α-cristobalite SiO2(101) with 2.4 OSiMe3 and 2.4 OH per nm², C atom (in C5H8O2; bonded to O and 2 C, and to C of the surface) of reacted acetylacetone (enol) (turned into C6H11O2 (with CH3 from the slab, on Si)), coverage 0.61 per nm²
functional: r2SCAN ΔSCF on r2SCAN+rVV10 geometries
remark: not checked against measurements; one of several forms of this termination; other products may be lower
C 1s core-level shift relative to C bonded to O and 2 C in gas-phase Hacac (heavy-atom neighbors at 1.31, 1.38 and 1.49 Å): -1.38 eV
initial-state part of the C 1s shift (relative to C bonded to O and 2 C in gaseous Hacac, 1.31, 1.38 and 1.49 Å from its heavy neighbours): -0.65 eV
final-state (screening) part of the C 1s shift (relative to C bonded to O and 2 C in gaseous Hacac, 1.31, 1.38 and 1.49 Å from its heavy neighbours): -0.73 eV